Computed values

compound & system & method & shortest bond from adsorbate C to surface Ir [Å] \\
\hline
CpH adsorbed on bare Ir(111) & intact molecule, surface coverage 0.98 nm^-2 & rev-vdW-DF2 & 2.14 \\